We ran r2SCAN on SrCaCuAs2 (space group Cmc21) and found that its quadrupole coupling size (Ca) is 1.18 MHz, its highest NQR line (Ca) is 0.251 MHz, its field gradient Vzz (Cu) is -1.61 ×10²¹ V/m², its field gradient's asymmetry (Cu) is 0.33, its quadrupole coupling size (Cu) is 8.59 MHz and its highest NQR line (Cu) is 4.37 MHz.